First-principles data

- FeCo5Al4 intermetallic, slab cut parallel to the (110) plane, thickness ≈ 8 Å, Sn substituted for the outermost Al: hybrid DFT (HSE06) calculated VBM–CBM gap 0.0 eV
- CuRh2Sn2 intermetallic (Pmma), neutral Rh vacancy (V_{Rh}) (10-fold site), pure-element reservoirs, 30-atom supercell: DFT-PBEsol E_f 0.9 eV
- Ag2SrGeS4 (I222): mBEEF (remark: doubtful: it includes the strain energy of another functional's geometry) heat of formation -0.9 eV atom⁻¹
- PbSnS3 (Pnma), (010) surface, 7.8 Å film: DFT-PBEsol EA 3.9 eV
- La2YIn3Se6 (C2/m): PET-OMAD-S (machine-learned potential) bulk modulus B 41 GPa
- TiPtTe4 (titanium platinum telluride) (P-3m1), substitutional Bi on the Te site (Bi_{Te}) (next to 3 Ti), 1/16 substitution: rVV10 (remark: doubtful) density of electronic states g(E) within roughly 0.4 eV on either side of the Fermi level 0.484 states/eV per atom
- CuBiS2 (copper bismuth sulfide) (R-3m), (11-20) face, 8.3 Å thick film: rVV10 valence band maximum below the vacuum level 5.2 eV
- Hg2Mg2BeSe3Te2 (Cm): DFT-PBEsol (remark: doubtful: two programs disagree under PBEsol) hole conductivity effective mass (directional harmonic mean) 0.201 mₑ
- YZrGe (I4/mmm), (001) surface, 7.9 Å film: HSE12s calculated VBM–CBM gap 0.0 eV
- Sc4ZnC2Bi (P-6m2): WC density of electronic states g(E) within roughly 0.4 eV on either side of the Fermi level 0.599 states/eV per atom
- VW2 intermetallic (I4/mmm), (001) face, 4.6 Å thick film: TM density of electronic states g(E) within roughly 0.2 eV on either side of the Fermi level 1.245 states/eV per atom
- ZrPtPd2 intermetallic (Cmcm), (001) face, 9.2 Å thick film: hybrid DFT (HSE06) calculated VBM–CBM gap 0.0 eV
- Ag4TeO4S (P213), substitutional Au on the Ag site (Au_{Ag}) (6-fold site), 1/16 substitution: PBE0 calculated largest spacing between adjacent energy levels near the Fermi level 2.576 eV, calculated energy gap between occupied and unoccupied states 2.576 eV
- Sc4PdCu2Ga intermetallic (R-3m), (10-10) face, 4.0 Å thick film: GAM E_vac − EF 3.1 eV
- Ta2Ru intermetallic (P-3m1), substitutional Hf on the Ta site (Hf_{Ta}) (next to 5 Ru and 3 Ta), 1/24 substitution: mBEEF density of electronic states g(E) within roughly 0.4 eV on either side of the Fermi level 0.450 states/eV per atom
- ordered Ta0.25Nb0.75As0.5P0.5 (Cm), (010) face, 8.4 Å thick film: hybrid DFT (HSE06) calculated VBM–CBM gap 0.0 eV